Computed values

Crystal & System & Functional & Remark & Result \\
\hline
bond scission of adsorbed CHC(C)O that gives CC(C)O* and H* on molybdenum (111) & - & harmonic transition-state theory on r2SCAN+rVV10//rev-vdW-DF2 & the same calculation in rev-vdW-DF2 missed its lab check on barriers & log10 of the forward rate constant in s⁻¹ (200 °C) 0.8; log10 of the forward rate constant in s⁻¹ (300 °C) 3.0; log10 of the forward rate constant in s⁻¹ (400 °C) 4.5; log10 of the backward rate constant in s⁻¹ (300 °C, per site at unit coverages) 4.6 \\
reaction Ru(C6H6)(chd)* → Ru(cyclo[CCHCHCHCHCH])(chd)* + H* on Ru(0001) precovered with 5.0 O per nm² & 1.59 nm² cell, chd: 1,3-cyclohexadiene & harmonic transition-state theory on optB88-vdW//rev-vdW-DF2 & the same calculation in rev-vdW-DF2 missed its lab check on clean surfaces' barriers; may be too fast, as any rise to the separated fragments isn't counted & log10 of the forward rate constant in s⁻¹ (200 °C) 8.2; log10 of the forward rate constant in s⁻¹ (300 °C) 9.1; log10 of the forward rate constant in s⁻¹ (400 °C) 9.7 \\
decomposition of adsorbed SiI$_{3}$N(C(CH$_{3}$)(NCH(CH$_{3}$)$_{2}$))(CH(CH$_{3}$)$_{2}$) to adsorbed N,N'-diisopropylacetamidinate and adsorbed SiI$_{3}$ on the silicon-terminated (111) surface of CoSi$_{2}$ & iPr-amd: N,N'-diisopropylacetamidinate & harmonic transition-state theory on RPBE//rev-vdW-DF2 & a lower, chelated state may have been missed; the reactant is unbound in this method, so this means little & log10 of the forward rate constant in s⁻¹ (200 °C) -8.6; log10 of the forward rate constant in s⁻¹ (300 °C) -4.9; log10 of the forward rate constant in s⁻¹ (400 °C) -2.4 \\
bond scission of adsorbed HCOOH that gives COOH* and H* on cobalt (0001) & - & harmonic transition-state theory on r2SCAN+rVV10//rev-vdW-DF2 & the same calculation in rev-vdW-DF2 missed its lab check on barriers; the barrier may be far too high, as the path may not begin at the reactant's lowest pose & log10 of the forward rate constant in s⁻¹ (200 °C) 8.8; log10 of the forward rate constant in s⁻¹ (300 °C) 9.4; log10 of the forward rate constant in s⁻¹ (400 °C) 9.8; log10 of the backward rate constant in s⁻¹ (300 °C, per site at unit coverages) 4.5; log10 of the reaction probability per collision from the gas (300 °C) -0.5 \\
CHOH* fragmentation step giving CH* + OH* on an Rh(111) slab & - & harmonic transition-state theory on RPBE//rev-vdW-DF2 & - & log10 of the forward rate constant in s⁻¹ (200 °C) 6.1; log10 of the forward rate constant in s⁻¹ (300 °C) 7.3; log10 of the forward rate constant in s⁻¹ (400 °C) 8.1; log10 of the backward rate constant in s⁻¹ (300 °C, per site at unit coverages) 4.0 \\
the reaction Si(CH3)(N(C(CH3)(NCH(CH3)2))(CH(CH3)2))* → SiN(C(CH3)(NCH(CH3)2))(CH(CH3)2)* + CH3* on Cu(111) & - & harmonic transition-state theory on RPBE//rev-vdW-DF2 & - & log10 of the forward rate constant in s⁻¹ (200 °C) -0.5; log10 of the forward rate constant in s⁻¹ (300 °C) 1.8; log10 of the forward rate constant in s⁻¹ (400 °C) 3.4; log10 of the backward rate constant in s⁻¹ (300 °C, per site at unit coverages) 6.5 \\
the reaction Ir(Me-amd)(CO)2* + O* → Ir(CO)2* + CH3NC(CH3)(O)NCH3* on Ir(111) & Me-amd: N,N'-dimethylacetamidinate & harmonic transition-state theory on r2SCAN+rVV10//rev-vdW-DF2 & the same calculation in rev-vdW-DF2 missed its lab check on barriers; only an estimate, as no saddle converged; further bonds break past the saddle & log10 of the forward rate constant in s⁻¹ (200 °C, per site at unit coverages) -4.4; log10 of the forward rate constant in s⁻¹ (300 °C, per site at unit coverages) -1.7; log10 of the forward rate constant in s⁻¹ (400 °C, per site at unit coverages) 0.2; log10 of the backward rate constant in s⁻¹ (300 °C, per site at unit coverages) 6.7 \\
Mo(C$_{6}$H$_{6}$)* ⟶ Mo* + C$_{6}$H$_{6}$* dissociation on the Si-terminated (110) facet of Mo$_{3}$Si & - & harmonic transition-state theory on optB88-vdW//rev-vdW-DF2 & the same calculation in rev-vdW-DF2 missed its lab check on barriers; a much lower path may exist; DFT didn't follow the whole path & log10 of the forward rate constant in s⁻¹ (200 °C) -14.0; log10 of the forward rate constant in s⁻¹ (300 °C) -9.5; log10 of the forward rate constant in s⁻¹ (400 °C) -6.4; log10 of the backward rate constant in s⁻¹ (300 °C, per site at unit coverages) 3.4 \\
the reaction CH2NCH2* → CH2N* + CH2* on Si-terminated PtSi(011) (axes b < a < c) & - & harmonic transition-state theory on optB88-vdW//rev-vdW-DF2 & the same calculation in rev-vdW-DF2 missed its lab check on barriers & log10 of the forward rate constant in s⁻¹ (200 °C) 5.1; log10 of the forward rate constant in s⁻¹ (300 °C) 6.6; log10 of the forward rate constant in s⁻¹ (400 °C) 7.7; log10 of the backward rate constant in s⁻¹ (300 °C, per site at unit coverages) 5.1 \\
reaction OH* → H* + O* on Sc/Si-terminated ScSi(010) (axes c < a < b) & - & harmonic transition-state theory on optB88-vdW//rev-vdW-DF2 & the same calculation in rev-vdW-DF2 missed its lab check on barriers; the program warned about an electronic state & log10 of the forward rate constant in s⁻¹ (200 °C) 2.0; log10 of the forward rate constant in s⁻¹ (300 °C) 3.9; log10 of the forward rate constant in s⁻¹ (400 °C) 5.3; log10 of the backward rate constant in s⁻¹ (300 °C, per site at unit coverages) 1.0 \\
the reaction Mo(NH)F6* → Mo(NH)F5* + F* on Mo/N-terminated β-Mo2N(001) & - & harmonic transition-state theory on rev-vdW-DF2 & this method missed its lab check on barriers & log10 of the forward rate constant in s⁻¹ (200 °C) 11.4; log10 of the forward rate constant in s⁻¹ (300 °C) 11.7; log10 of the forward rate constant in s⁻¹ (400 °C) 11.8; log10 of the backward rate constant in s⁻¹ (300 °C, per site at unit coverages) -0.9 \\
the reaction (Cp)* → cyclo[CCHCHCHCH]* + H* on Al/Ni-terminated NiAl(110) precovered with 12.8 Al per nm² & 0.94 nm² cell & harmonic transition-state theory on RPBE//rev-vdW-DF2 & the surface itself rearranges & log10 of the forward rate constant in s⁻¹ (200 °C) -5.8; log10 of the forward rate constant in s⁻¹ (300 °C) -2.6; log10 of the forward rate constant in s⁻¹ (400 °C) -0.3 \\
splitting of chemisorbed SiCl$_{2}$I$_{2}$ into adsorbed SiCl$_{2}$I and an iodine adatom on Si-terminated C54-type TiSi$_{2}$(111) & - & harmonic transition-state theory on r2SCAN+rVV10//rev-vdW-DF2 & the same calculation in rev-vdW-DF2 missed its lab check on barriers & log10 of the forward rate constant in s⁻¹ (200 °C) 9.5; log10 of the forward rate constant in s⁻¹ (300 °C) 10.0; log10 of the forward rate constant in s⁻¹ (400 °C) 10.4; log10 of the backward rate constant in s⁻¹ (300 °C, per site at unit coverages) 0.1; log10 of the reaction probability per collision from the gas (300 °C) -2.4 \\
the reaction Ta(CH3O)5* → Ta(CH3O)4* + CH3O* on Si-terminated TaSi2(10-12) & - & harmonic transition-state theory on rev-vdW-DF2 & this method missed its lab check on barriers & log10 of the forward rate constant in s⁻¹ (200 °C) 11.7; log10 of the forward rate constant in s⁻¹ (300 °C) 11.7; log10 of the forward rate constant in s⁻¹ (400 °C) 11.7; log10 of the backward rate constant in s⁻¹ (300 °C, per site at unit coverages) 2.5; log10 of the reaction probability per collision from the gas (300 °C) 0.0 \\
surface step HCl* + O* → OH* + Cl* over Si-terminated MoSi$_{2}$(112) (tetragonal phase) & - & harmonic transition-state theory on optB88-vdW//rev-vdW-DF2 & the same calculation in rev-vdW-DF2 missed its lab check on barriers; the surface itself rearranges & log10 of the forward rate constant in s⁻¹ (200 °C, per site at unit coverages) 12.0; log10 of the forward rate constant in s⁻¹ (300 °C, per site at unit coverages) 11.8; log10 of the forward rate constant in s⁻¹ (400 °C, per site at unit coverages) 11.8; log10 of the backward rate constant in s⁻¹ (300 °C, per site at unit coverages) -1.2 \\